Simulation summary

unimolecular rate theory on CCSD(T)//PBE0-D3(BJ) run on gaseous CuCl, p = 10 Pa, p(N₂) = 100 Pa (remark: the same calculation in ωB97M-V missed its lab check on main-group rates; the vapour is mostly oligomers, which may decompose faster; faster routes may be missing; the program warned about an electronic state) finished: log k upper limit (base 10, k in s⁻¹), total one-step unimolecular decomposition via the monomer, 100 °C = -60.5, log k upper limit (base 10, k in s⁻¹), total one-step unimolecular decomposition via the monomer, 200 °C = -44.6, log k upper limit (base 10, k in s⁻¹), total one-step unimolecular decomposition via the monomer, 300 °C = -34.3, log k upper limit (base 10, k in s⁻¹), total one-step unimolecular decomposition via the monomer, 400 °C = -27.0